Simulation summary

At the DFT (LDA) level, a (110)-oriented film of Mo (approx. thickness 9 Å, W instead of the outermost Mo) shows a mean distance to the nearest neighbour of 2.638 Å, a height between the outermost atoms of 6.462 Å and a distance from a replaced site to the nearest atom of the rest of the film of 2.638 Å.
According to DFT-PBEsol, the (001) surface of Fe (Fm-3m) (15.4 Å film) (remark: doubtful) has a mean distance to the nearest neighbour of 2.374 Å, a distance between the film's outermost nuclei of 13.53 Å and a shortest distance between two atoms of 2.340 Å.
At the DFT-PBEsol level, CuCrSe2(11-20) surface (#160) (film 5.5 angstroms in thickness) shows a mean distance to the nearest neighbour of 2.365 Å, a distance between the film's outermost nuclei of 3.982 Å and a shortest distance between two atoms of 2.311 Å.
According to DFT (LDA), a (10-10)-oriented film of CdO (approx. thickness 12 Å, Cu instead of the outermost Cd) has a mean distance to the nearest neighbour of 2.024 Å, a height between the outermost atoms of 9.384 Å and a distance from a replaced site to the nearest atom of the rest of the film of 1.819 Å.